formula & system & theory & remark & result \\
\hline
amorphous In-Zn mixed oxide with a molar In-to-Zn ratio of 2:1 & In atom (bonded to 5 O at 2.07 to 2.20 Å), undefected host, quenched structure no. 4 & r2SCAN & such values missed their lab check, which had only other elements; a learned potential made the glass & ¹¹⁵In quadrupolar coupling constant C_Q 188 MHz; EFG asymmetry parameter η 0.89 \\
a-In–Ga–Zn–O with cation ratio In:Ga:Zn = 2:1:1 & In atom (bonded to 5 O; 3.11 Å from the defect) at an O vacancy with one H 2.6 Å away (charge -1; as H on metal; the missing O was bonded to 3 In; the metals nearest to the vacant site are In at 1.7 Å, In at 1.8 Å, In at 2.3 Å, In at 3.1 Å and Ga at 3.4 Å) & HSE06 on r²SCAN geometries & such values missed their lab check, which had only other elements; a learned potential made the glass; it may ionize in a larger cell; metals trap two of the electrons, and in HSE06 such forms are almost never as stable as charge +1; the sign means little, as η is near 1 & ¹¹⁵In quadrupolar coupling constant C_Q -197 MHz \\